| compound | system | functional | remark | ¹¹⁵In quadrupolar coupling constant C_Q [MHz] |
|---|---|---|---|---|
| amorphous InGaZnO4 | In atom (bonded to 6 O at 2.12 to 2.21 Å), defect-free, quenched sample 8 | LAK on r2SCAN geometries | such values missed their lab check, which had only other elements; a learned potential made the glass | 124 |